Crystal & Space group & Theory & Mean electron effective mass [m_e] \\
\hline
Cl8MnTl5 & No. 65 & r2SCAN+U+rVV10 & 31.00 \\
F14H2MgSb2 & No. 62 & r²SCAN & 1.00 \\